Calculated properties

RbFeS2 in C2/c, (001)-oriented surface, t_film = 4.8 Å | DFT-LDA | density of states within about 0.2 eV of the Fermi level: 0.893 states/eV per atom | spin polarisation near the Fermi level: -34.68 % | largest spin moment on one atom: 2.137 μB
Cd4Te2SSe in Cm | PET-OMat-S (machine-learned potential) | transverse speed of sound in a polycrystal: 1.648 km/s | elastic Debye temperature: 173.6 K
NbVO5 in P21/m, (010)-oriented surface, t_film = 7.4 Å | N12 | ionization potential: 6.89 eV
La4AsTe7 in P-4m2, neutral Te vacancy (site 3 of 5), 24-atom host supercell | EV93 (remark: doubtful) | density of states within about 0.4 eV of the Fermi level: 0.165 states/eV per atom
Ta3Mo3S5NSe6, sheet, far pair | GGA-PBEsol (remark: doubtful) | work function: 5.84 eV
KNaPH in P3m1, Ba dopant on a K site, 1/18 substitution | GGA-PBEsol (remark: doubtful) | net spin moment of the cell: 0.241 μB | largest spin moment on one atom: 0.006 μB
Bi2Ge3O9 in P63/m | HSE06 hybrid DFT | calculated widest gap near the Fermi level: 4.487 eV | calculated gap between filled and empty levels: 4.487 eV
Fe2Co3Ni2, thin (100)-oriented layer, thickness: approx. 8 Å, indexing: ordered cell, substitution: Mn for outermost Fe | PBEsol+DMFT | largest lasting moment of a d shell in the paramagnet: 3.955 μB | largest instantaneous moment of a d shell: 4.035 μB
Mn5Fe2 in C2/c | PET-OMat-S (machine-learned potential) (remark: without LO-TO splitting) | highest zone-center phonon frequency: 289 cm⁻¹
TaWMoSe6 in Cm, neutral Se vacancy (site 4 of 6), pure-element reservoirs, 27-atom supercell | r²SCAN+rVV10 | formation energy: 3.22 eV
PtAuSn4 in P4/mmm, (101)-oriented surface, t_film = 7.6 Å | r2SCAN meta-GGA | surface energy: 0.40 J/m²
MgAuIn, thin (110)-oriented layer, roughly 9 angstroms thick | optB88-vdW | work function: 4.34 eV
Pd2AuZn6 in P-62m, (10-10) surface, 19.1 Å film | TM (remark: doubtful: it includes the strain energy of another functional's geometry) | surface energy: 1.59 J/m²
Co3AuSn2 in P-3m1, (10-10)-oriented surface, t_film = 7.5 Å | DFT-LDA (remark: doubtful: it includes the strain energy of another functional's geometry) | surface energy: 2.10 J/m²
Rb2PdH2 in I4/mmm, (110)-oriented surface, t_film = 9.0 Å | GGA-PBEsol | electron affinity: 1.94 eV
Mn3Co2 in C2/m, (100)-oriented surface, t_film = 8.2 Å | DFT-LDA (remark: doubtful) | density of states within about 0.2 eV of the Fermi level: 1.649 states/eV per atom
TiGe2, (0001) film, about 11 Å thick, with V for the outermost Ti | GGA-PBEsol | density of states within about 0.2 eV of the Fermi level: 0.731 states/eV per atom | spin polarisation near the Fermi level: 17.42 % | largest spin moment on one atom: 1.266 μB
RbCuC2 in P42/mmc, Ba dopant on a Rb site, 1/8 substitution | MACE-MPA-0 (machine-learned potential) | substitution energy: -0.59 eV
NbRuAu in Cmcm | r²SCAN+D3(BJ)-ATM | density of states within about 0.4 eV of the Fermi level: 0.499 states/eV per atom
Si5GeSn4 in I-4m2, neutral Si antisite on the Sn site (site 1 of 2), pure-element reservoirs, 30-atom supercell | r²SCAN+rVV10 (remark: doubtful: it includes the strain energy of another functional's geometry) | formation energy: -0.05 eV
In3Ga3AlP7 in R3m, Cd dopant on an In site (site 3 of 3), 1/9 substitution | TASK (remark: doubtful: the moment doesn't fit the electron count, so bands are partly filled on this k-mesh) | calculated widest gap near the Fermi level: 1.590 eV | calculated gap between filled and empty levels: 0.000 eV
HfZrN2O in I4mm | MACE-MPA-0 (machine-learned potential) | volume: 17.8 Å³ per atom
CaY2Zn2 in P4/mbm, (101)-oriented surface, t_film = 11.8 Å | GGA-PBEsol | density of states within about 0.2 eV of the Fermi level: 1.200 states/eV per atom
Ni5Ge3 in P63/mcm | DFT-LDA | density of states within about 0.4 eV of the Fermi level: 0.427 states/eV per atom